Hf2B2C (space group R-3m)
functional: r²SCAN
misfit strain for the best symmetry-preserving match to AlN(0001): 2.9 %
area of the smallest interface cell matching the AlN(0001) substrate to within 2%: 109 Å²
misfit strain for the best simple symmetry-preserving match to AlN(0001): 2.9 %
misfit strain for the best simple lattice match to AlN(0001): 2.9 %